Hf2ZrO6 (P21/c) was studied in DFT (r2SCAN), where its volume equals 11.6 Å³/atom.

RbTa$_{8}$B$_{2}$Te$_{8}$ (Pmn2$_{1}$, No. 31) was studied in DFT (r2SCAN), where its magnetic moment equals 0.00 μB/atom.

Within r²SCAN+U+rVV10, the (001) surface of Sr5CuO3(O2)3 (P2/m) is found to have a γ$_{surf}$ of 0.49 J/m².

Within hybrid DFT (HSE06), Bi$_{2}$Cd$_{3}$OF$_{10}$ (Pm, No. 6) is found to have a computed energy band gap of 3.49 eV.